## WSeTe, nanosheet
GLLB-SC results
calculated energy gap: 1.8 eV